gaseous Sn(nBu)Cl3⁻, doublet, anion of: butyltrichlorotin by ωB97X-D3(BJ) => lowest Hirshfeld spin population (Nα − Nβ) on one Cl atom 0.07, highest Cl Hirshfeld spin population 0.17
gaseous Ge(CH2Ph)Cl3⁺, doublet, cation of: (benzyl)trichlorogermane by ωB97X-D3(BJ) => lowest Hirshfeld spin population (Nα − Nβ) on one Cl atom 0.01, highest Cl Hirshfeld spin population 0.02
gaseous POCl3⁺, doublet, cation of: phosphoryl chloride by ωB97X-D3(BJ) => lowest Hirshfeld spin population (Nα − Nβ) on one Cl atom 0.01, highest Cl Hirshfeld spin population 0.12
gaseous TaF2Cl3⁺, doublet, cation of: trichlorodifluorotantalum by ωB97X-D3(BJ) => lowest Hirshfeld spin population (Nα − Nβ) on one Cl atom 0.00, highest Cl Hirshfeld spin population 0.50
gaseous Ge(SiMe3)Cl3⁻, doublet, anion of: trichloro(trimethylsilyl)germane by ωB97X-D3(BJ) => lowest Hirshfeld spin population (Nα − Nβ) on one Cl atom 0.07, highest Cl Hirshfeld spin population 0.17
gaseous GeFCl3⁺, doublet, cation of: trichlorofluorogermane by ωB97X-D3(BJ) => lowest Hirshfeld spin population (Nα − Nβ) on one Cl atom 0.00, highest Cl Hirshfeld spin population 0.50
gaseous HfFCl3⁺, doublet, cation of: trichlorofluorohafnium by ωB97X-D3(BJ) => lowest Hirshfeld spin population (Nα − Nβ) on one Cl atom 0.00, highest Cl Hirshfeld spin population 0.50
gaseous WOCl4(SMe2)⁺, doublet, in loosely held pieces, cation of: tetrachloro(dimethyl sulfide)oxotungsten by ωB97X-D3(BJ) (remark: DFT may falsely share the charge between the ion's pieces) => lowest Hirshfeld spin population (Nα − Nβ) on one Cl atom 0.00, highest Cl Hirshfeld spin population 0.16
gaseous ZrCpCl3⁺, doublet, cation of: trichloro(cyclopentadienyl)zirconium by ωB97X-D3(BJ) => lowest Hirshfeld spin population (Nα − Nβ) on one Cl atom 0.02, highest Cl Hirshfeld spin population 0.10
gaseous Si(nBu)Cl3⁻, doublet, anion of: butyltrichlorosilane by ωB97X-D3(BJ) => lowest Hirshfeld spin population (Nα − Nβ) on one Cl atom 0.05, highest Cl Hirshfeld spin population 0.17
gaseous Ta(NtBu)Cl3⁺, doublet, cation of: (tert-butylimido)trichlorotantalum by ωB97X-D3(BJ) => lowest Hirshfeld spin population (Nα − Nβ) on one Cl atom 0.03, highest Cl Hirshfeld spin population 0.06
gaseous [(ZnCl2)2]⁺, doublet, cation of: zinc dichloride dimer by ωB97X-D3(BJ) => lowest Hirshfeld spin population (Nα − Nβ) on one Cl atom 0.00, highest Cl Hirshfeld spin population 0.96
gaseous Si(allyl)Cl3⁻, doublet, anion of: (allyl)trichlorosilane by ωB97X-D3(BJ) => lowest Hirshfeld spin population (Nα − Nβ) on one Cl atom 0.05, highest Cl Hirshfeld spin population 0.18
gaseous Ti(tBu)Cl3⁺, doublet, cation of: (tert-butyl)trichlorotitanium by ωB97X-D3(BJ) (remark: the ion is at best metastable) => lowest Hirshfeld spin population (Nα − Nβ) on one Cl atom -0.01, highest Cl Hirshfeld spin population 0.04
gaseous MoHCl4⁺, triplet, rearranged, cation of: tetrachlorohydridomolybdenum by ωB97X-D3(BJ) => lowest Hirshfeld spin population (Nα − Nβ) on one Cl atom 0.05, highest Cl Hirshfeld spin population 0.13
gaseous Ta(SiMe3)Cl4⁻, doublet, anion of: tetrachloro(trimethylsilyl)tantalum by ωB97X-D3(BJ) => lowest Hirshfeld spin population (Nα − Nβ) on one Cl atom 0.00, highest Cl Hirshfeld spin population 0.08
gaseous MoFCl5⁺, doublet, cation of: pentachlorofluoromolybdenum by ωB97X-D3(BJ) => lowest Hirshfeld spin population (Nα − Nβ) on one Cl atom -0.01, highest Cl Hirshfeld spin population 0.51
gaseous Si(nBu)Cl3⁺, doublet, cation of: butyltrichlorosilane by ωB97X-D3(BJ) => lowest Hirshfeld spin population (Nα − Nβ) on one Cl atom 0.04, highest Cl Hirshfeld spin population 0.08
gaseous SnHCl3⁺, doublet, cation of: trichlorohydridotin by ωB97X-D3(BJ) => lowest Hirshfeld spin population (Nα − Nβ) on one Cl atom 0.00, highest Cl Hirshfeld spin population 0.50
gaseous GeEtCl3⁻, doublet, anion of: trichloro(ethyl)germane by ωB97X-D3(BJ) => lowest Hirshfeld spin population (Nα − Nβ) on one Cl atom 0.08, highest Cl Hirshfeld spin population 0.19